a CuGaP2S6 monolayer with the CuInP2S6 prototype structure (relaxed from a polar start, dipole pointing up) was studied in PBEsol in Quantum ESPRESSO on VASP's geometries (remark: not checked against measurements; another form is lower than the polar one), where its out-of-plane 2D polarization (positive upward) equals 3.85 pC/m.